compound	space group	method	remark	electron band mass [m₀]
SrCa2Sb2	#164	GGA-PBEsol	-	0.53
KRbS	P63/mmc	AM05	-	0.29
Al2SeSTe	#9	r2SCAN meta-GGA	doubtful	0.45
Ca2ZnPAs	Cmc21	r2SCAN meta-GGA	-	0.34
BeZn3S3Se	R3m	AM05	-	0.19
NaLiMgS2	#156	MS1	-	0.31
Sc2InYN4	#99	mBJ	-	0.41
CsTlIn2I4	#10	GGA-PBEsol	doubtful	0.31
Ba2CaTe3	#164	GGA-PBEsol	-	0.35
Pb5SSe4	R3m	r2SCAN meta-GGA	-	0.40
NbIrPb	F-43m	HSE06 hybrid DFT	-	0.28
KLiMg3O4	#8	HISS	-	0.43
RbNaOsO4	#82	r2SCAN meta-GGA	-	3.17
Ca5SSe4	Immm	GGA-PBEsol	doubtful	0.38
CaCdBr2	#166	MS-PBEl	doubtful: it relaxed to a cell whose proportions differ from the given one's by over 8%	0.44
HgAlSI	#156	GGA-PBEsol	doubtful: it relaxed to a cell whose proportions differ from the given one's by over 8%	0.23
Be4SeS3	#107	r2SCAN meta-GGA	-	0.53
Zn5S4Te	#119	PBEsol+D3	-	0.16
Ga2GeSe	#122	GGA-PBEsol	-	0.02
CuHg2GaTe4	#8	HSE06 hybrid DFT	doubtful: the gap is so narrow that the bands may be inverted	0.05
Pb2Mg2S3Se	R-3m	AM05	-	0.34
ZnHfN2	#141	GGA-PBEsol	-	0.39
Fr2CsScF6	#87	r2SCAN meta-GGA	-	0.41
BaPbSSe	#160	r2SCAN meta-GGA	-	0.28
ReAlSn	I4mm	r2SCAN meta-GGA	-	0.40
BaSrLaNbO6	#8	HSE06 hybrid DFT	doubtful	0.93
KSbF6	R-3	r2SCAN meta-GGA	-	0.83
Cs2LiAg3F6	#5	r2SCAN+D4	-	0.53
Sr2H3Br	P-3m1	r2SCAN+D3(BJ)	-	0.50
ScIn2N3	Imm2	GGA-PBEsol	-	0.25
FrOsF6	#166	r2SCAN+D3(BJ)-ATM	doubtful	5.64
RbSe3Br	R3m	r2SCAN meta-GGA	doubtful	1.90